Calculations on Ba2CuMgV2F14 (C2/c) with r2SCAN+U yield a hole mass (along [101]) of 20 m_e. Calculations on Cu2CdGeSeS3 (Cm) with r²SCAN yield a hole mass (along b) of 0.77 m_e, a hole mass (at 18° from the normal to the bc plane) of 0.80 m_e and a hole mass (at 18° from c) of 1.3 m_e. With r²SCAN, we obtain for Pr2NpO6 (Pnnm) a hole mass (along a) of 32 m_e. Calculations on Cs3RbNa2Bi2 (P3m1) with r2SCAN+rVV10 yield a hole mass (in the ab plane) of 2.8 m_e and a hole mass (along c) of 2.5 m_e. Calculations on C26H18Br2Cl2CuN4O6S2 (P-1) with r2SCAN+rVV10 yield a hole mass (at 11° from [111]) of 2.0 m_e, a hole mass (at 9° from [11−1]) of 8.2 m_e and a hole mass (at 10° from [1−10]) of 49 m_e. Calculations on rhombohedral samarium oxyfluoride with r²SCAN yield a hole mass (in the ab plane) of 1.8 m_e. Calculations on C12H19N3O2 (P-1) with r2SCAN+rVV10 yield a hole mass (at 10° from [1−1−1]) of 3.2 m_e and a hole mass (at 21° from b) of 3.7 m_e. With r2SCAN+rVV10, we obtain for YMnInSe3 (P21/m) a hole mass (along b) of 0.69 m_e, a hole mass (along a) of 0.96 m_e and a hole mass (normal to the ab plane) of 1.2 m_e.